First-principles data

When a vacuum-separated HfO₂ (110) slab containing 4 cation planes and constructed from the tetragonal structure (space group P42/nmc) (indices referred to a 3.6 × 3.6 × 5.2 Å cell, in-plane lattice parameters optimized, as-cut areas used, clean surfaces, symmetry-constrained) is calculated with LDA on r2SCAN+rVV10 geometries (remark: not checked against measurements; keeps its phase only while its symmetry is held), the surface energy (mean of both faces) is 2.3 J/m², the energy relative to the bulk monoclinic (P21/c) phase is 1050.2 meV per cation and the magnitude of the difference between its faces' vacuum levels is 0.00 eV.
We ran HSE06 on r2SCAN+rVV10 geometries on a free-standing (-101) film of 8 cation layers cut from monoclinic (P21/c) ZrO2 (bare) (remark: not checked against measurements) and found that its surface energy (mean of both faces) is 1.4 J/m², its energy relative to the bulk monoclinic (P21/c) phase is 377.2 meV per cation and its magnitude of the difference between its faces' vacuum levels is 0.00 eV.
When a freestanding Hf₀.₅Zr₀.₅O₂ membrane with (1̄01) faces and 8 cation layers, derived from the monoclinic P21/c polymorph (hafnium planes alternating with zirconium planes, each surface having 3 oxygen atom(s) per 35 Å² cell replaced with 2 fluorine atoms apiece) is calculated with LDA on r2SCAN+rVV10 geometries (remark: not checked against measurements), the surface energy (mean of both faces, relative to the crystal and free HF and H2O at 0 K) is -1.0 J/m², the energy relative to the bulk monoclinic (P21/c) phase and free HF and H2O at 0 K is -267.1 meV per cation, the energy change from the bare film (per O replaced by 2 F, taking up HF and giving off H2O, negative if favorable) is -1.863 eV and the magnitude of the difference between its faces' vacuum levels is 0.00 eV.